Computed values

Task: estimate the DFT-r2SCAN result for substitutional Co on the Si site at the interstitial-type Frank partial dislocation in Si (space group Fd-3m, no. 227) (Burgers vector 1/3⟨111⟩, line along ⟨110⟩, fault plane (111), core structure: 5/7 ring, with every atom fourfold, one defect per 15.4 Å of line) (remark: this method missed its lab check).
Answer: binding energy to the dislocation (positive = attractive) for a mid-gap Fermi level, charge state 0 at the core and -1 in the bulk 1.52 eV, E$_b$ to the dislocation (q = +1, E$_b$ > 0 attractive) 1.50 eV, E$_b$ to the dislocation (q = 0, E$_b$ > 0 attractive) 1.42 eV and E$_b$ to the dislocation (q = -1, E$_b$ > 0 attractive) 1.54 eV